Simulation summary

Compound	Method	Interfacial energy σ [J m-2]
Sc3RuC4 contact to Si(100)	r²SCAN	0.34
Ba contact to InAs(100)	r²SCAN	-3.28
Er3Si5 contact to Si(110), with segregated Se	r²SCAN	0.04
ScPd2Ga contact to GaAs(100)	r²SCAN	0.73
Er contact to ZnTe(001)	r²SCAN	-1.71
Ru contact to F-terminated diamond(111)	r²SCAN	-2.58
TiSi contact to Si(111), with segregated Ga	r²SCAN	1.25
Li contact to InGaP2(001)	r²SCAN	-2.30
ScSi contact to 6H-SiC(0001)	r²SCAN	2.02
Sc3Si5 contact to Si(110), with segregated Ag	r²SCAN	0.83
IrSi contact to Si(111), with segregated Sb	r²SCAN	0.96
Pb contact to N-terminated diamond(100)	r²SCAN	3.64
ScSi contact to Si(100), with segregated Ga	r²SCAN	0.97
Sc contact to InAlAs2(001)	r²SCAN	-2.24
NbGa3 contact to BAs(001)	r²SCAN	1.22
Mg on GaN(10-10)	r²SCAN	-0.05
ScCu on Si(001)	r²SCAN	-0.91
Ti3Rh5 contact to Si(100)	r²SCAN	0.08
Ru2Si contact to Si(110), with segregated As	r²SCAN	-0.31
ZrN contact to H-terminated diamond(111)	r²SCAN	0.80
ScRh on CdS(0001)	r²SCAN	-0.29
VSi2 contact to BeTe(001)	r²SCAN	1.75
LaSn3 contact to H-terminated diamond(100)	r²SCAN	0.65
TiNiGa on Ge(110)	r²SCAN	0.64
Ca2N on 6H-SiC(000-1)	r²SCAN	1.09
NiSi on Si(111), with segregated Se	r²SCAN	1.06
Y3Si5 contact to Si(100), with segregated Pt	r²SCAN	0.39
NbPt2 on GaAs(110)	r²SCAN	1.13
ZrSi2 contact to Si(110)	r²SCAN	1.32
CoAl on c-BN(001)	r²SCAN	3.84
BaGe6 contact to ZnO(000-1)	r²SCAN	-0.99
Ca5Au2 contact to β-Ga2O3(-201)	r²SCAN	-4.86